Computed values

CrFeAs2 in Pmc21
functional: DFT-PBE
maximum local spin moment: 1.209 μB

Co$_3$GeSi$_4$ in R3
functional: DFT-PBEsol
density of states N(E) averaged over approximately E$_F$ ± 0.2 eV: 0.639 states/eV per atom

intermetallic GdNi$_7$Au$_2$Ag$_2$ in R$\bar{3}$m
functional: PBE+U
formation energy per atom: -0.07 eV/atom

KBiO$_2$ (potassium bismuth oxide) in R$\bar{3}$m
functional: PBE0@PBE
theoretical energy band gap: 2.56 eV